First-principles data

the wet-etch scission of the Si-Si bond of the Si-rich SiN_x model cluster Si(NH₂)₃-SiH₃ by OH⁻ (microsolvated by 3 extra waters, 1 mol/L etchant, associative route) was studied in ωB97M-V/C-PCM//B3LYP-D4 (remark: this method missed its lab check; the change with temperature is unreliable), where its log10 of the Eyring rate per bond in s⁻¹ (80 °C, 1 mol/L of etchant) equals 2.5. Within ωB97M-V/C-PCM//B3LYP-D4, HF₂⁻-induced Ge–Ge cleavage of GeH₂(GeH₃)-GeH₃ in water (cluster model for Ge) (1 M etchant, +4 explicit H2O, direct reaction, no adduct formed) (remark: this method missed its lab check; the change with temperature is unreliable; rough, as its top isn't a saddle; ωB97M-V's barriers for Ge and SiGe are far above those from measured etch rates) is found to have a log10 of the Eyring rate per bond in s⁻¹ (80 °C, 1 mol/L of etchant) of -9.8. OH⁻-induced Ge–Ge cleavage of GeH₂(GeH₃)-GeH₃ in water (cluster model for Ge) (1 M etchant, +2 explicit H2O, direct reaction, no adduct formed) was studied in ωB97M-V/C-PCM//B3LYP-D4 (remark: this method missed its lab check; the change with temperature is unreliable; ωB97M-V's barriers for Ge and SiGe are far above those from measured etch rates), where its log10 of the Eyring rate per bond in s⁻¹ (80 °C, 1 mol/L of etchant) equals -0.3. the aqueous-phase attack of the HF₂⁻ ion that cleaves the Si–N bond of Si(NHSiH₃)₂(NH₂)-NHSiH₃ (a cluster representing silicon nitride) (microsolvated by 3 extra waters, 1 mol/L etchant, associative route) was studied in ωB97M-V/C-PCM//B3LYP-D4 (remark: this method missed its lab check; probably overstates the barrier, as another protonated group would leave first; ωB97M-V's Si-N barriers are far below those from measured etch rates), where its log10 of the Eyring rate per bond in s⁻¹ (25 °C, 1 mol/L of etchant) equals -0.2.